4H-silicon carbide, sulfur–titanium complex (S_C–Ti_Si), 4H polytype, charge +1, spin 1/2, on the quasi-cubic site of C and the quasi-cubic site of Si, about Cs symmetry, nucleus: Si with 4 C at 1.83 to 1.91 Å, 3.23 Å from the atom with the most spin, mean of 2 alike; DD-PBE0 on HSE06 geometries (remark: not fully relaxed; the isotropic part lacks core polarization); isotropic ²⁹Si hyperfine coupling a -12.4 MHz; axial ²⁹Si hyperfine coupling b (A∥ = a + 2b) -0.95 MHz